First-principles data

Formula  Symmetry  Method  Remark  E_f [eV/atom]  experiment
In10PN  P2/m  r2SCAN meta-GGA  -  0.06  -
CaNiPN  P4/nmm  GGA-PBEsol  -  -1.07  -
RuGe₂Al₆  P6̄2m  r2SCAN+SOC  -  -0.18  -
Sc₂GaN₃  Cmcm  HSE06 hybrid DFT  -  -1.37  -
Cu₃AsSe₂S₂  Cmm2  r2SCAN+D4  -  -0.24  -
Ga₂AlPSb₂  I4̄m2  r2SCAN meta-GGA  -  0.12  -
HgGeCl₆  R3̄  GGA-PBEsol  -  -0.70  -
Be₃Zn₂S₅  R3m  PET-OMat-S (machine-learned potential)  -  -0.92  -
SnSi₃Ge₄  P3m1  HSE06 hybrid DFT  -  0.08  -
AlB₂N₂P  I4̄m2  GGA-PBEsol  -  -0.65  -
Ni₅CuAl₄  P4/mmm  DFT-LDA  doubtful: it includes the strain energy of another functional's geometry  -0.55  -
LiIrS₂  P3̄m1  PET-MAD-S 1.6 (machine-learned potential)  -  -0.92  -
BaLaCuS₂Te  Cmcm  HSE06 hybrid DFT  -  -1.79  -
hafnon (HfSiO₄)  -  mBEEF  -  -3.47  formation enthalpy = -2050.6 kJ/mol, or -3.5422 eV/atom (hafnon (zircon structure), 298 K, drop solution calorimetry)
TiRhNiAl  F4̄3m  RPA@r2SCAN  -  -0.76  -
Zr2FeIn  P4/mmm  optB86b-vdW  -  -0.26  -
Mn₄C₅  I4/m  SCAN  doubtful: it includes the strain energy of another functional's geometry  0.58  -
CsLi₂Sb  Pmmn  GGA-PBEsol  -  -0.59  -
Ta₃Sn₂PbSe₆  P6̄2m  DFT-LDA  doubtful: it includes the strain energy of another functional's geometry  -0.66  -
beta-V₂O₅  P2₁/m  vdW-DF-cx  doubtful: it includes the strain energy of another functional's geometry  -2.50  V2O5 (Pmmn): formation enthalpy = -373 kcal/mol, or -2.31 eV/atom (298 K)
NbZn₂Al₃  P4/mmm  HSE06 hybrid DFT  doubtful: it includes the strain energy of another functional's geometry  -0.09  -
Ag₂ZnSnS₄  Pc  GGA-PBEsol  -  -0.40  -
Ga₃Al₂AsSb₄  R3m  r2SCAN meta-GGA  -  -0.27  -
ZrTaSi  P4/nmm  optB88-vdW  -  -0.66  -